Computed values

## Si supercell with 3 Si removed and 3 B and 1 Ga inserted (structure 317271)
PBEsol results
energy from the start: -0.23 eV